Simulation summary

TASK on r2SCAN geometries gives Ce_Mg-doped MgZnO2 (Pmc21) at 6.25% site fraction, 1.3×10²¹ Ce/cm³ (ordered-alloy model without spin-orbit coupling, periodic arrangement of neutral dopant atoms, undoped bulk r2SCAN cell dimensions) (remark: not checked against measurements) a mean energy of the fourth-lowest majority-spin Ce f level in the conduction band (above the valence band edge) of 5.59 eV, a bottom of the fourth-lowest majority-spin Ce f level in the conduction band (above the valence band edge) of 5.56 eV, a top of the fourth-lowest majority-spin Ce f level in the conduction band (above the valence band edge) of 5.72 eV, a filling of the fourth-lowest majority-spin Ce f level in the conduction band of 0.0 % and a share on Ce of the fourth-lowest majority-spin Ce f level in the conduction band of 93 %.